When ZrAl3-type Pd3In [I4/mmm] (at 600 K) is calculated with r²SCAN, the third- to second-order force ratio F$_{3}$/F$_{2}$ in percent at classical thermal displacements is 27, the percent 4-phonon contribution to τ⁻¹ of heat-carrying phonons is 20 and the coherence contribution to lattice thermal conductivity in percent is 20.

We ran r²SCAN on V$_{3}$CrSe$_{6}$ [P$\bar{1}$] (at 300 kelvin) and found that its third- to second-order force ratio F$_{3}$/F$_{2}$ in percent at classical thermal displacements is 20, its percent 4-phonon contribution to τ⁻¹ of heat-carrying phonons is 10 and its coherence contribution to lattice thermal conductivity in percent is 13.

We ran r2SCAN+rVV10 on AcCl3 [P63/m] (at 300 K) and found that its third- to second-order force ratio F$_{3}$/F$_{2}$ in percent at classical thermal displacements is 18, its percent 4-phonon contribution to τ⁻¹ of heat-carrying phonons is 5 and its coherence contribution to lattice thermal conductivity in percent is 5.

When Ca2InTaO6 [P21/c] (at 300 K) is calculated with r²SCAN, the third- to second-order force ratio F$_{3}$/F$_{2}$ in percent at classical thermal displacements is 16, the percent 4-phonon contribution to τ⁻¹ of heat-carrying phonons is 10 and the coherence contribution to lattice thermal conductivity in percent is 11.